DFT-PBEsol run on Fe₃Co₂Pt₄ intermetallic (space group C2/m) finished: a-axis lattice constant = 8.326 Å, cell parameter along the b axis = 3.757 Å, c-axis lattice parameter = 7.890 Å, ρ = 15.11 g/cm^3, average nearest-neighbour interatomic distance = 2.589 Å, β (conventional cell) = 108.3 deg
DFT-r2SCAN run on Mg₆CoSn₂ intermetallic (space group P6̄2m), Al dopant on a Mg site (13-fold site), 1 of 18 replaced finished: a-axis lattice constant = 7.991 Å, c-axis lattice parameter = 3.330 Å, mean dopant–neighbour distance over the 13 closest atoms = 3.149 Å, relative variation of the volume per atom = -0.691 %